{"compound": "CdBe4Se2Te3", "space_group": "R3m", "method": "DFT-PBEsol", "remark": "doubtful", "electron effective mass m* [mₑ]": 0.37}